AcAlRuO₆ in P3̄1c by r²SCAN => net moment 0.00 μB/atom
CsCeTa₂O₇ in P4/mmm by r2SCAN+U => net moment 0.00 μB/atom
TiCo₆Al in P4/mmm by r²SCAN => net moment 0.91 μB/atom
K2Li2US4 in C2/m by r²SCAN => net moment 0.22 μB/atom
Y₄ZnGa₃ in Imm2 by r²SCAN => net moment 0.12 μB/atom
Fe₃Pd₆Al in P2₁/m by r²SCAN => net moment 1.11 μB/atom
Li₂FeF₅ in C2/c by r2SCAN+U => net moment 0.00 μB/atom
Tl₂UBr₂Cl₄ in C2/m by r2SCAN+U => net moment 0.22 μB/atom
FeZnGe in Pmmm by r²SCAN => net moment 0.00 μB/atom
Tl3Cu2ZnF9 in P-3m1 by r²SCAN => net moment 0.13 μB/atom
VMoNi₁₄ in P4/mmm by r²SCAN => net moment 0.00 μB/atom
MgMn₃Pd₆ in P1̄ by r²SCAN => net moment 0.00 μB/atom